Calculated properties

Crystal  Symmetry  System  Method  Theoretical energy band gap [eV]
orthorhombic ScHf₂NiCu₂Al₃  Amm2, #38  (010)-oriented surface, d_slab = 16.7 Å  r2SCAN  0.00